First-principles data

1. Fe7Ni5 (C2/m): r2SCAN shear modulus 39 GPa, Young's modulus 110 GPa
2. Th3GeSi (Cmmm): r2SCAN shear modulus 50 GPa, Young's modulus 126 GPa
3. MnP4O12 (Pbcn): r2SCAN+U shear modulus 19 GPa, Young's modulus 46 GPa
4. Na2SiO3 (Cmc21): r2SCAN shear modulus 38 GPa, Young's modulus 95 GPa